Calculated properties

CGe2Si3 in I-4m2, tetragonal, neutral carbon antisite on the germanium site, relative to the pure elements, supercell of 30 atoms
functional: PBEsol
defect formation enthalpy ΔHf: 0.0 eV

HfTiO4 in P21212, neutral Ti vacancy, 24-atom cell, from the pure elements
functional: PBEsol
defect formation enthalpy ΔHf: 15.8 eV

NbS2Se2W in P-6m2, hexagonal, neutral selenium vacancy, relative to the pure elements, supercell of 24 atoms
functional: PBE+D3(BJ)
defect formation enthalpy ΔHf: 2.4 eV

NiAs-type NiTe, neutral nickel vacancy, Ni-rich environment, 32 atoms per supercell
functional: PET-OMat-S (machine-learned potential)
defect formation enthalpy ΔHf: 0.0 eV

Pt3Se5Te in P3m1, trigonal, neutral platinum vacancy (site 2 of 3), relative to the pure elements, supercell of 36 atoms
functional: PBE+D3(BJ)
defect formation enthalpy ΔHf: 2.1 eV

Ta2W2CN in P2/m, neutral Ta interstitial, 24-atom cell, from the pure elements
functional: PBEsol
remark: doubtful
defect formation enthalpy ΔHf: 9.3 eV

ordered Cd0.25Zn0.75S0.75Se0.25 in Cm, monoclinic, neutral sulfur vacancy (site 3 of 3), biaxial ε∥ = +1.6%, (001) plane in the ordered lattice's basis, cell size 32 atoms, μi at pure-element values
functional: PET-OMAD-S+D3(BJ) (machine-learned potential)
defect formation enthalpy ΔHf: 3.7 eV

Mo4S3Se4Te in P3m1, neutral S vacancy (site 1 of 3), 48-atom cell, from the pure elements
functional: PBE+D3(BJ)
defect formation enthalpy ΔHf: 3.6 eV

MoSe4Ta in P-6m2, hexagonal, neutral molybdenum vacancy, relative to the pure elements, supercell of 24 atoms
functional: PBE+D3(BJ)
defect formation enthalpy ΔHf: 5.2 eV

ClNa3O in Pm-3m, cubic, neutral lithium at an interstitial site, relative to the pure elements, supercell of 40 atoms
functional: LDA
defect formation enthalpy ΔHf: 1.5 eV

ordered Si0.5Ge0.5 in R3m, rhombohedral, neutral germanium antisite on the silicon site (next to 1 Ge and 3 Si), +2.4% biaxial strain in the (0001) plane (cubic {111}), 32-atom supercell, Si-rich conditions
functional: r²SCAN
remark: doubtful: it includes the strain energy of another functional's geometry
defect formation enthalpy ΔHf: -0.1 eV

2H-CSi in P6_3mc, hexagonal, neutral lithium at an interstitial site, Si-rich environment, 36 atoms per supercell
functional: PBE
defect formation enthalpy ΔHf: 3.3 eV

Cl2INa3 in P-3m1, trigonal, neutral chlorine vacancy, relative to the pure elements, supercell of 24 atoms
functional: SevenNet-0+D3(BJ) (machine-learned potential)
defect formation enthalpy ΔHf: 3.5 eV

α-Ga2O3 in R-3c, rhombohedral, neutral gallium vacancy, Ga-rich environment, 40 atoms per supercell
functional: BLYP+D3
remark: doubtful: it includes the strain energy of another functional's geometry
defect formation enthalpy ΔHf: 8.9 eV

cubic BaO3Sn, neutral tin vacancy, relative to the pure elements, supercell of 35 atoms
functional: LDA
remark: doubtful: it includes the strain energy of another functional's geometry
defect formation enthalpy ΔHf: 10.7 eV

ordered Sn0.5Si0.5O2 in Cmmm, orthorhombic, neutral tin antisite on the silicon site, +1% biaxial strain in the (001) plane ({001} in the parent tetragonal cell), 24-atom supercell, referenced to the pure elements
functional: PBE
remark: doubtful: it includes the strain energy of another functional's geometry
defect formation enthalpy ΔHf: 3.4 eV